DFT results

At the r2SCAN level, the neutral point defect V_C in Ge7C (P3m1) (32-atom cell, C-rich) shows an E_f of -1.7 eV.
At the rSCAN level, the neutral point defect V_Fe in iron sesquioxide (R-3c) (40-atom cell, O-rich) (remark: doubtful: it includes the strain energy of another functional's geometry) shows an E_f of -0.5 eV.
According to PET-OMat-S (machine-learned potential), the neutral point defect V_Zn in zinc orthosilicate phase II (28-atom cell, from the pure elements) has an E_f of 6.1 eV.
According to PBEsol, the neutral point defect V_Sb in La4BiSb (I4mm) (30-atom cell, from the pure elements) (remark: doubtful: it includes the strain energy of another functional's geometry) has an E_f of 4.4 eV.
According to SevenNet-l3i5 (machine-learned potential), the neutral point defect Bi_K in beta-potassium bismuth disulfide (28-atom cell, from the pure elements) has an E_f of 2.7 eV.
At the PBE level, the neutral point defect Os_Sb in filled skutterudite EuOs4Sb12 (34-atom cell, from the pure elements) shows an E_f of 1.9 eV.
At the MACE-MPA-0 (machine-learned potential) level, the neutral point defect Al_Ir in Ru2IrCuAl4 (Pmmm) (32-atom cell, from the pure elements) shows an E_f of 1.8 eV.
At the PBE level, a neutral Ga vacancy (site 2 of 3) in Ga3AlAs2Bi2 (P3m1) (32-atom cell, from the pure elements) shows an E_f of 1.3 eV.
According to r2SCAN, the neutral point defect V_Si (site 1 of 2) in Ge2Si (P3m1) (24-atom cell, Ge-rich) (remark: doubtful: it includes the strain energy of another functional's geometry) has an E_f of 2.8 eV.
According to PBE+D3(BJ), the neutral point defect V_Se (site 1 of 4) in HfZrSe4 (P-3m1) (36-atom cell, from the pure elements) has an E_f of 3.1 eV.
At the MACE-MPA-0 (machine-learned potential) level, the neutral point defect Se_i in lithium selenogallate (R3m) (28-atom cell, from the pure elements) shows an E_f of 1.0 eV.
According to rSCAN, a neutral Ti vacancy in TiO2-II (Pbcn) (24-atom cell, O-rich) (remark: doubtful: it includes the strain energy of another functional's geometry) has an E_f of 6.2 eV.
At the r2SCAN level, the neutral point defect V_Zr in HfZr2N3 (I4/mmm) (30-atom cell, from the pure elements) (remark: doubtful: it includes the strain energy of another functional's geometry) shows an E_f of 2.0 eV.
According to PBE, the neutral point defect O_i in NbSeTe (P-6m2) (24-atom cell, from the pure elements) (remark: doubtful: it includes the strain energy of another functional's geometry) has an E_f of -1.9 eV.
At the LDA level, the neutral point defect Zn_Te in CdZnSeTe (R3m) (28-atom cell, from the pure elements) (remark: doubtful: it includes the strain energy of another functional's geometry) shows an E_f of 4.5 eV.
According to PBE, the neutral point defect V_Sb (site 2 of 5) in InGa4Sb5 (Cm) (30-atom cell, from the pure elements) has an E_f of 2.6 eV.
According to r2SCAN, the neutral point defect V_Cd in Na2SrCdSb2 (Pmc21) (24-atom cell, from the pure elements) has an E_f of 2.0 eV.
At the PBEsol level, the neutral point defect V_S in a sheet of tungsten disulphide (36-atom cell, W-rich) (remark: doubtful: it includes the strain energy of another functional's geometry) shows an E_f of 1.9 eV.
According to PET-OMat-S (machine-learned potential), the neutral point defect Al_Ga (next to 4 As) in Ga5AlP2As4 (R3) (24-atom cell, from the pure elements) has an E_f of -0.3 eV.
At the PBE level, a neutral P vacancy (next to 4 In) in In2AlP3 (P3m1) (24-atom cell, from the pure elements) (remark: doubtful) shows an E_f of 2.3 eV.
According to MACE-MPA-0 (machine-learned potential), the neutral point defect V_S (site 1 of 8) in NbWMo2S8 (P1) (24-atom cell, from the pure elements) (remark: doubtful: it includes the strain energy of another functional's geometry) has an E_f of 2.9 eV.
At the PBEsol level, the neutral point defect V_Zr in a sheet of Hf2ZrS6 (36-atom cell, from the pure elements) shows an E_f of 7.3 eV.
According to PBEsol, a neutral Ga vacancy in InGaAl2N4 (Pmm2) (32-atom cell, from the pure elements) has an E_f of 7.5 eV.
According to r²SCAN+D3(BJ), the neutral point defect V_Si in zinc silicon nitride (R3m) (28-atom cell, from the pure elements) (remark: doubtful: it includes the strain energy of another functional's geometry) has an E_f of 5.5 eV.